{"formula": "AgF10Sr4", "sg": "R-3m, No. 166", "xc": "HSE06", "magnitude of the largest Ag magnetic moment within atomic spheres [Bohr magnetons]": 0.67}
{"formula": "Cs2Li2O4Rh", "sg": "Immm, No. 71", "xc": "HSE06", "magnitude of the largest Rh magnetic moment within atomic spheres [Bohr magnetons]": 0.52, "magnitude of the largest O magnetic moment within atomic spheres [Bohr magnetons]": 0.17}
{"formula": "Cl8CoTl5", "sg": "I-4m2, No. 119", "xc": "HSE06", "magnitude of the largest Co magnetic moment within atomic spheres [Bohr magnetons]": 2.91, "magnitude of the largest Cl magnetic moment within atomic spheres [Bohr magnetons]": 0.15}
{"formula": "YCoAsH", "sg": "P4/nmm", "xc": "HSE06", "magnitude of the largest Co magnetic moment within atomic spheres [Bohr magnetons]": 1.28}
{"formula": "Cs2Cu3F12Pd", "sg": "R-3m, No. 166", "xc": "HSE06", "magnitude of the largest Cu magnetic moment within atomic spheres [Bohr magnetons]": 0.83}
{"formula": "CoO6P2", "sg": "C2/c, No. 15", "xc": "HSE06", "magnitude of the largest Co magnetic moment within atomic spheres [Bohr magnetons]": 2.65}
{"formula": "Zn3Cr4PaO12", "sg": "Im-3", "xc": "HSE06", "magnitude of the largest Cr magnetic moment within atomic spheres [Bohr magnetons]": 2.24}
{"formula": "F6RuY", "sg": "R-3, No. 148", "xc": "HSE06", "magnitude of the largest Ru magnetic moment within atomic spheres [Bohr magnetons]": 0.67}
{"formula": "Fr2O2Pt", "sg": "I4/mmm, No. 139", "xc": "HSE06", "magnitude of the largest Pt magnetic moment within atomic spheres [Bohr magnetons]": 0.74, "magnitude of the largest O magnetic moment within atomic spheres [Bohr magnetons]": 0.44}
{"formula": "CrF6Mo", "sg": "R-3, No. 148", "xc": "HSE06", "magnitude of the largest Cr magnetic moment within atomic spheres [Bohr magnetons]": 2.40, "magnitude of the largest Mo magnetic moment within atomic spheres [Bohr magnetons]": 1.76}
{"formula": "Mn(SO4)(OH)·2H2O", "sg": "P2_1/c, No. 14", "xc": "HSE06", "magnitude of the largest Mn magnetic moment within atomic spheres [Bohr magnetons]": 3.37}
{"formula": "Cd2F9Fr3Na", "sg": "P-3m1, No. 164", "xc": "HSE06", "magnitude of the largest F magnetic moment within atomic spheres [Bohr magnetons]": 0.12, "magnitude of the largest Cd magnetic moment within atomic spheres [Bohr magnetons]": 0.10}